DFT results

When MgZnO₂ in space group Pmc2₁ with 1.56% H substitution on the O sublattice, 6.6×10²⁰ cm⁻³ (ordered alloy, periodic array of neutral dopants, site beside 2 Mg and 2 Zn, at the undoped r2SCAN lattice, site symmetry m, no spin-orbit coupling) is calculated with LAK on r2SCAN geometries (remark: not checked against measurements; another form is close in energy, and other methods may prefer it), the doped-to-undoped band velocity ratio at the Fermi surface, corrected for supercell band folding is 0.86, the spectral weight of the band crossing E_F after unfolding is 88 %, the fraction of the band's weight on hydrogen at the Fermi surface is 0.6 % and the band weight on replaced host atom (undoped, at FS) is 1.0 %.
We ran LAK on r2SCAN geometries on cubic SrTiO₃ (Pm-3m) with a 6.25% Ce fraction on the Sr sublattice (1.0×10²¹ cm⁻³) (without spin-orbit coupling, periodic arrangement of neutral dopant atoms, undoped bulk r2SCAN cell dimensions) (remark: not checked against measurements; forms that distort the whole host were lower) and found that its doped-to-undoped band velocity ratio at the Fermi surface, corrected for supercell band folding is 0.98, its spectral weight of the band crossing E_F after unfolding is 99 %, its fraction of the band's weight on cerium at the Fermi surface is 0.6 % and its band weight on replaced host atom (undoped, at FS) is 0.1 %.
We ran r²SCAN on Al-doped InP (F-43m, 3.1×10²⁰ cm⁻³, 1.56% of In sites substituted) (regular array of uncharged dopant atoms, r2SCAN+rVV10-optimized cell of the undoped host, spin-orbit effects omitted) (remark: not checked against measurements) and found that its relative conduction band velocity at E_F assuming one electron per dopant (doped over undoped, with the dopant-array band-folding correction) is 0.99, its retained spectral weight (unfolded conduction band, at the level for 1 electron/dopant) is 99 %, its Al character of the conduction band at the Fermi level corresponding to one electron per dopant is 0.5 % and its CB weight on replaced host atom (undoped, at E_F for n = N_dopant) is 0.9 %.
We ran TASK on r2SCAN geometries on Zn-substituted GaAlAs₂ (P-4m2, 6.25% of Al atoms replaced, dopant density 6.8×10²⁰ cm⁻³) (neutral dopants arranged periodically in an ordered alloy, fixed undoped r2SCAN cell, without spin-orbit interaction) (remark: not checked against measurements) and found that its doped-to-undoped band velocity ratio at the Fermi surface, corrected for supercell band folding is 0.99, its spectral weight of the band crossing E_F after unfolding is 91 %, its fraction of the band's weight on zinc at the Fermi surface is 3.0 % and its band weight on replaced host atom (undoped, at FS) is 0.5 %.
When 3C-SiC (F-43m) containing 1.5×10²¹ cm⁻³ of substitutional Ti_Si (3.12% of the Si sublattice) (without spin-orbit coupling, periodic arrangement of neutral dopant atoms, undoped bulk r2SCAN cell dimensions) is calculated with TASK on r2SCAN geometries (remark: not checked against measurements), the relative conduction band velocity at E_F assuming one electron per dopant (doped over undoped, with the dopant-array band-folding correction) is 0.89, the retained spectral weight (unfolded conduction band, at the level for 1 electron/dopant) is 86 %, the Ti character of the conduction band at the Fermi level corresponding to one electron per dopant is 18 % and the CB weight on replaced host atom (undoped, at E_F for n = N_dopant) is 2.3 %.
When wurtzite CdSe (P6₃mc) in which Cl replaces 6.25% of the Se atoms, a dopant density of 1.1×10²¹ cm⁻³ (regular array of uncharged dopant atoms, r2SCAN+rVV10-optimized cell of the undoped host, spin-orbit effects omitted) is calculated with TASK on r2SCAN geometries (remark: not checked against measurements), the doped-to-undoped band velocity ratio at the Fermi surface, corrected for supercell band folding is 0.97, the spectral weight of the band crossing E_F after unfolding is 89 %, the fraction of the band's weight on chlorine at the Fermi surface is 4.2 % and the band weight on replaced host atom (undoped, at FS) is 3.0 %.
We ran LAK on r2SCAN geometries on InSb (F-43m) with Si on 6.25% of the In sites (9.0×10²⁰ cm⁻³) (periodic array of neutral dopants, at the undoped r2SCAN+rVV10 lattice, no spin-orbit coupling) (remark: not checked against measurements) and found that its doped-to-undoped band velocity ratio at the Fermi surface, corrected for supercell band folding is 0.98, its spectral weight of the band crossing E_F after unfolding is 73 %, its fraction of the band's weight on silicon at the Fermi surface is 8.0 % and its band weight on replaced host atom (undoped, at FS) is 3.2 %.
We ran TASK on r2SCAN geometries on substitutionally Sb-doped MgZnO₂ (Pmc21, 6.25% of Mg sites, 1.3×10²¹ cm⁻³) (ordered (non-random) alloy, ordered array of neutral dopants, undoped-host r2SCAN cell, site point group Cs, SOC off) (remark: not checked against measurements; another form is close in energy, and other methods may prefer it; the mass is rough, as the band is strongly mixed) and found that its doped-to-undoped band velocity ratio at the Fermi surface, corrected for supercell band folding is 0.58.